Computed values

Calculations on YBiCr2O6 [R3] with r2SCAN+U yield a Cr-site μ_spin magnitude (incl. SOC) of 2.38 μ_B. Calculations on LaHf2Ni9 [R-3m] with r2SCAN yield a Ni-site μ_spin magnitude (incl. SOC) of 0.10 μ_B and a net μ_spin (SOC) of 0.62 μB per formula unit. Calculations on K6AmO6 [R-3] with r2SCAN yield an Am-site μ_spin magnitude (incl. SOC) of 3.07 μ_B, an O-site μ_spin magnitude (incl. SOC) of 0.10 μ_B and a net μ_spin (SOC) of 2.86 μB per formula unit. Calculations on HfCoRhAl [F-43m] with r2SCAN yield a Co-site μ_spin magnitude (incl. SOC) of 1.37 μ_B. Calculations on RaGdAuSe3 [Cmcm] with r2SCAN+rVV10 yield a Gd-site μ_spin magnitude (incl. SOC) of 6.95 μ_B. With r2SCAN, we obtain for HfFePt2 [P4/mmm] a Hf-site μ_spin magnitude (incl. SOC) of 0.28 μ_B, a Fe-site μ_spin magnitude (incl. SOC) of 2.67 μ_B and a net μ_spin (SOC) of 2.13 μB per formula unit. With r2SCAN, we obtain for MoPt [P4/mmm] a Mo-site μ_spin magnitude (incl. SOC) of 0.53 μ_B. With r2SCAN+rVV10, we obtain for KCmTe4 [P4/nbm] an absolute local spin moment on curium including SOC of 6.73 μ_B.